Simulation summary

[SevenNet-l3i5 (machine-learned potential)] ordered Hf0.5Zr0.5O2 [R-3m, no. 166]: volume = 11.1 A^3/atom